## Na2Se5Si2 (Cmcm), neutral silicon-site vacancy (site 1 of 2), pure-element reservoirs, 36-atom supercell
DFT (PBE) results
remark: doubtful: it includes the strain energy of another functional's geometry
formation energy E_f: 3.0 eV

## As4Ge3 (P31c), neutral arsenic on the germanium site (site 2 of 2), supercell size: 28 atoms, chemical potential limit: Ge-rich
DFT (PBEsol) results
formation energy E_f: 0.2 eV

## PbSnO2 (Imma), sheet, 1 layer
rev-vdW-DF2 results
ionization potential: 4.8 eV

## HfO3Zn (11-20) (R3c), 5.3 Å thick film
DFT (PBE) results
calculated band gap Eg: 2.9 eV

## Br6GeZn (R3), two-dimensional crystal, layer count 2
PBE+D3(BJ) results
ionization potential: 6.9 eV

## lonsdaleite (C) (P63/mmc), (10-10) surface, 8.7 Å film, hydrogen-capped
PBE0@PBE results
ionization potential: 4.0 eV

## Ge2RhTe6V (R3), two-dimensional crystal, thickness 1 layer
PBE+D3(BJ) results
work function Φ: 4.8 eV

## AlGaTi2 (110) (Pmmm), 6.9 Å thick film
DFT (PBEsol) results
electronic density of states near the Fermi level (within about 0.2 eV): 1.156 states/eV per atom

## HfN3Zr2 (010) (Pmmn), 9.2 Å thick film
r2SCAN meta-GGA results
remark: doubtful
electronic density of states near the Fermi level (within about 0.2 eV): 0.397 states/eV per atom

## N2OSiTi (Cc)
PBEsol+U results
calculated band gap Eg: 2.6 eV

## Hf3ZrC2N2 (Pm), neutral N vacancy (next to 4 Hf and 2 Zr), 32-atom cell, from the pure elements
DFT (PBEsol) results
formation energy E_f: 3.4 eV

## γ′-Co3Ta (111), 10.4 Å thick film
EAM (force field) results
surface energy γ: 2.1 J m-2